Calculated properties

| Crystal | Space group | Theory | Remark | Result |
|---|---|---|---|---|
| Ba-Sr-Ag-Bi compound BaSrAgBi | F-43m | r²SCAN | doubtful: the gap is so narrow that the bands may be inverted | orientationally averaged effective hole mass (harmonic average) 0.184 m_0 |
| Cs4SeTe | P4/mmm | GGA-PBEsol | doubtful | orientationally averaged effective hole mass (harmonic average) 1.899 m_0 |
| lithium barium arsenide LiBaAs | P4/nmm | r²SCAN | - | orientationally averaged effective hole mass (harmonic average) 0.264 m_0 |
| yttrium gold oxide YAuO₂ | R-3m | LDA | - | orientationally averaged effective hole mass (harmonic average) 0.485 m_0; Voigt–Reuss–Hill shear modulus 29.04 GPa; Young's modulus (Voigt–Reuss–Hill average) 81.39 GPa; C11 189.8 GPa; C12 75.98 GPa |
| Ba₃SrTe₂Br₄ | Pm | GLLB-SC | - | orientationally averaged effective hole mass (harmonic average) 1.026 m_0 |
| beryllium magnesium tin phosphide BeMgSn₂P₄ | I-42m | LDA | - | orientationally averaged effective hole mass (harmonic average) 0.198 m_0 |
| Mg3CdO4 | Cmmm | GGA-PBEsol | doubtful | orientationally averaged effective hole mass (harmonic average) 1.355 m_0 |
| Ge₇SSe₅Te | R3m | r²SCAN | doubtful: it relaxed to a cell whose proportions differ from the given one's by over 8% | orientationally averaged effective hole mass (harmonic average) 0.444 m_0 |
| Li2HgBr2I2 | P1 | TM | doubtful | orientationally averaged effective hole mass (harmonic average) 1.069 m_0 |
| CaPbSeO6 | P312 | GGA-PBEsol | doubtful | orientationally averaged effective hole mass (harmonic average) 4.296 m_0 |
| cesium potassium platinum hydride Cs₃KPt₂H₄ | P-4m2 | LDA | - | orientationally averaged effective hole mass (harmonic average) 3.023 m_0 |
| MgCu2SnTeSe3 | Cm | AK13 | - | orientationally averaged effective hole mass (harmonic average) 0.436 m_0 |
| Sr2BiI | R-3m | r²SCAN | - | orientationally averaged effective hole mass (harmonic average) 0.456 m_0; Voigt–Reuss–Hill shear modulus 13.60 GPa; Young's modulus (Voigt–Reuss–Hill average) 33.96 GPa; C11 45.46 GPa; C12 14.55 GPa |
| zinc cadmium oxide ZnCd₂O₃ | Cmc2₁ | r2SCAN+rVV10 | - | orientationally averaged effective hole mass (harmonic average) 0.210 m_0 |
| Al₂AsSb | P-4m2 | WC | - | orientationally averaged effective hole mass (harmonic average) 0.190 m_0 |
| BeCd₃Te₃S | Cm | r²SCAN | - | orientationally averaged effective hole mass (harmonic average) 0.279 m_0 |
| Zn₆S₃Se₂Te | P31m | GGA-PBEsol | - | orientationally averaged effective hole mass (harmonic average) 0.298 m_0; Voigt–Reuss–Hill shear modulus 29.52 GPa; Young's modulus (Voigt–Reuss–Hill average) 77.22 GPa; C11 108.2 GPa; C12 49.78 GPa |
| Be2SiGeP3Sb | P1 | r²SCAN | - | orientationally averaged effective hole mass (harmonic average) 0.236 m_0; frequency of the highest optical mode at Γ in the computed cell 576.7 cm-1; ΔE_mix vs. C2 Be₂Ge₂P₃Sb and C2 Be₂Si₂P₃Sb 0.351 meV per atom |
| CsKLi₂ZrS₄ | P2 | GGA-PBEsol | - | orientationally averaged effective hole mass (harmonic average) 1.247 m_0 |
| mercury platinum chloride HgPtCl₆ | C2/m | r2SCAN+D3(BJ) | - | orientationally averaged effective hole mass (harmonic average) 1.792 m_0 |
| Ca2P2O7 | C2/m | AM05 | - | orientationally averaged effective hole mass (harmonic average) 2.411 m_0 |
| CuAgGa₂S₂Se₂ | P1 | r²SCAN | - | orientationally averaged effective hole mass (harmonic average) 0.370 m_0 |
| magnesium silver tin selenide MgAg₂SnSe₄ | I-42m | rMS-RPBEl | doubtful: the gap is so narrow that the bands may be inverted | orientationally averaged effective hole mass (harmonic average) 0.162 m_0 |
| Cs2Pt3Te4 | Fmmm | r²SCAN | - | orientationally averaged effective hole mass (harmonic average) 0.881 m_0 |
| MgZn₂C₃N₆ | C2/m | GGA-PBEsol | doubtful: it relaxed to a cell whose proportions differ from the given one's by over 8% | orientationally averaged effective hole mass (harmonic average) 0.843 m_0; Voigt–Reuss–Hill shear modulus 29.37 GPa; Young's modulus (Voigt–Reuss–Hill average) 81.25 GPa; frequency of the highest optical mode at Γ in the computed cell 2100 cm-1; ΔE_mix vs. R-3m MgCN₂ and R-3m ZnCN₂ 0.994 meV per atom; isotropic Poisson ratio (VRH) 0.383 |
| K₂SnCl₂I₄ | C2/m | HLE16 | doubtful | orientationally averaged effective hole mass (harmonic average) 1.407 m_0 |
| Li-Zr-Ir-Pb compound LiZrIrPb | F-43m | WC | - | orientationally averaged effective hole mass (harmonic average) 0.620 m_0 |
| trirutile ZnTa₂O₆ | - | OFR2 | - | orientationally averaged effective hole mass (harmonic average) 1.915 m_0 |
| CsK2Au3Bi2 | R-3m | optPBE-vdW | - | orientationally averaged effective hole mass (harmonic average) 0.294 m_0; Voigt–Reuss–Hill shear modulus 9.54 GPa; Young's modulus (Voigt–Reuss–Hill average) 24.43 GPa; C11 27.47 GPa; C12 11.65 GPa |
| YSc2InN4 | P4mm | r²SCAN | - | orientationally averaged effective hole mass (harmonic average) 0.415 m_0 |
| rubidium tantalum niobium oxide Rb₂TaNbO₆ | Amm2 | SOGGA | doubtful | orientationally averaged effective hole mass (harmonic average) 1.452 m_0 |
| rubidium lead zinc fluoride Rb₂PbZnF₆ | Fm-3m | r²SCAN | - | orientationally averaged effective hole mass (harmonic average) 0.861 m_0 |